Q: What does r²SCAN+rVV10 give for the (101) surface of BaCo2B2 (space group I4/mmm) (13.7 Å film)?
A: The work function Φ is 3.9 eV.

Task: estimate the PBEsol result for a tetragonal CuTiHf(110) slab (space group I4mm) (6.4 Å slab).
Answer: work function Φ 4.0 eV